Calculated properties

According to r2SCAN meta-GGA, an O vacancy with two H inside, in non-crystalline InGaZnO4 (remark: a learned potential made the glass; not checked against measurements) has a site-to-site standard deviation of the lowest single-hop barrier from two metal-bound H atoms to one metal-bound H and a hydroxyl group in charge state 0 of 0.34 eV and a site-to-site standard deviation of the lowest H hopping barrier, metal-to-metal hops, q = 0 of 0.44 eV.

According to DD-PBE0, V_O containing one H in amorphous In_1Ga_2Zn_1O_x (remark: a learned potential made the glass; not checked against measurements; in r2SCAN it would probably ionise first at some sites) has a site-to-site standard deviation of the minimum single-hop barrier from metal-bound H to a hydroxyl, q = +1 of 0.31 eV and a site-to-site standard deviation of the lowest H hopping barrier, metal-to-metal hops, q = +1 of 0.45 eV.